Simulation summary

Ca3PdGa3Ge2 (P31m), Sn substituting for Ge, 1 in 6
functional: optB88-vdW
remark: doubtful: it includes the strain energy of another functional's geometry
substitution energy: 0.42 eV

tetragonal ZnScMg2 (P4mm), point defect Cd_{Zn}, 1-in-8 replacement
functional: optB88-vdW
remark: doubtful: it includes the strain energy of another functional's geometry
substitution energy: 0.21 eV

Ba3Au2Zn2P4 (P-3m1), Ag substituting for Zn, 1 in 8
functional: DFT (PBEsol)
substitution energy: 0.28 eV

orthorhombic RhIr2Mo (Cmcm), point defect Cu_{Rh}, 1-in-8 replacement
functional: HSE06 hybrid DFT
substitution energy: 1.25 eV

orthorhombic HfLaNO2 (I2_12_12_1), point defect C_{N}, 1-in-6 replacement
functional: r2SCAN meta-GGA
substitution energy: 4.35 eV

triclinic Al3In2PAs4 (P1), point defect Te_{P}, 1-in-4 replacement
functional: HSE06 hybrid DFT
remark: doubtful: it includes the strain energy of another functional's geometry
substitution energy: 1.40 eV

orthorhombic Al3Pt4La2Si (C222), point defect Ga_{Pt} (site 3 of 3), 1-in-12 replacement
functional: r2SCAN meta-GGA
substitution energy: 1.61 eV

tetragonal Pd4La2As3P (P-4m2), point defect Ag_{Pd} (site 1 of 3), 1-in-16 replacement
functional: r2SCAN meta-GGA
substitution energy: 0.94 eV

monoclinic Mo11Ti (C2/m), point defect Hf_{Mo} (site 4 of 5), 1-in-33 replacement
functional: HSE06 hybrid DFT
substitution energy: 0.32 eV

monoclinic Au3BaGe (C2/m), point defect Ni_{Au} (4-fold site), 1-in-18 replacement
functional: HSE06 hybrid DFT
substitution energy: 0.50 eV

rhombohedral In2Sc2Y3N7 (R3m), point defect Ti_{Y} (site 1 of 3), 1-in-9 replacement
functional: MACE-MPA-0 (machine-learned potential)
substitution energy: 0.40 eV

tetragonal Y4AsSe3 (I4/mmm), point defect La_{Y} (next to 2 As and 4 Se), 1-in-16 replacement
functional: SevenNet-0 (machine-learned potential)
substitution energy: -0.18 eV

orthorhombic Al3W (Pmm2), point defect Mn_{W}, 1-in-8 replacement
functional: PET-OMat-S (machine-learned potential)
substitution energy: -0.01 eV

tetragonal Ga4AuPt3Ba2 (P-4m2), point defect Pd_{Pt} (4-fold site), 1-in-12 replacement
functional: DFT (PBEsol)
substitution energy: 0.11 eV

orthorhombic Pb4SeTe3 (Pmmm), point defect Bi_{Pb} (site 2 of 3), 1-in-16 replacement
functional: DFT (PBEsol)
remark: doubtful
substitution energy: 0.56 eV

D019 Co3Mo, point defect Hf_{Mo}, 1-in-6 replacement
functional: DFT-LDA
remark: doubtful: it includes the strain energy of another functional's geometry
substitution energy: -0.96 eV

tetragonal Al2Co4NbTi (P-4m2), point defect Ta_{Nb}, 1-in-4 replacement
functional: DFT (PBEsol)
substitution energy: -0.12 eV

tetragonal Al2CuPt2 (P4/mbm), point defect Ir_{Pt}, 1-in-12 replacement
functional: DFT-LDA
remark: doubtful: it includes the strain energy of another functional's geometry
substitution energy: 0.36 eV

tetragonal TiSn2O4 (P4_2/mbc), point defect Ca_{Sn}, 1-in-8 replacement
functional: DFT (PBEsol)
substitution energy: -3.25 eV

monoclinic PtLaGe2 (P2_1/m), point defect Sn_{Ge} (3-fold site), 1-in-16 replacement
functional: r2SCAN meta-GGA
substitution energy: 0.32 eV

trigonal RuZrI6 (P31m), point defect Ti_{Zr}, 1-in-6 replacement
functional: PET-OMat-S (machine-learned potential)
remark: doubtful: it includes the strain energy of another functional's geometry
substitution energy: 0.94 eV

monoclinic InCu3 (C2/m), point defect Ga_{In}, 1-in-8 replacement
functional: DFT (PBEsol)
substitution energy: -0.46 eV

LaTaGe (P4/nmm), Ga substituting for Ge, 1 in 8
functional: BEEF-vdW
remark: doubtful: it includes the strain energy of another functional's geometry
substitution energy: 0.81 eV

InSb-IV (Cmcm), point defect Ti_{In} (site 1 of 2), 1-in-12 replacement
functional: r2SCAN meta-GGA
substitution energy: 0.51 eV

orthorhombic Al3CuRh4 (Pmmm), point defect Li_{Cu}, 1-in-4 replacement
functional: r2SCAN meta-GGA
substitution energy: -0.57 eV

Sc5Si3 (P63/mcm), W substituting for Sc (15-fold site), 1 in 30
functional: OFR2
remark: doubtful: it includes the strain energy of another functional's geometry
substitution energy: 1.87 eV

ZrCu2Ga (P63/mmc), Nb substituting for Zr, 1 in 8
functional: r2SCAN meta-GGA
substitution energy: 1.14 eV

monoclinic CuY6Se3S2 (C2/m), point defect C_{S}, 1-in-8 replacement
functional: DFT (PBEsol)
substitution energy: 3.35 eV

monoclinic ScBr2I (C2/m), point defect Zr_{Sc}, 1-in-8 replacement
functional: MACE-MPA-0+D3(BJ) (machine-learned potential)
substitution energy: 1.34 eV

tetragonal In3Ni (P4_2/mnm), point defect Pb_{In} (6-fold site), 1-in-24 replacement
functional: DFT (PBEsol)
substitution energy: 0.59 eV

TiAl3-type Pt3V, point defect Ni_{Pt} (site 1 of 2), 1-in-24 replacement
functional: r2SCAN meta-GGA
remark: doubtful
substitution energy: 0.15 eV

orthorhombic Ga2Na2GeSe6 (Fdd2), point defect In_{Ge}, 1-in-4 replacement
functional: DFT (PBEsol)
substitution energy: 0.47 eV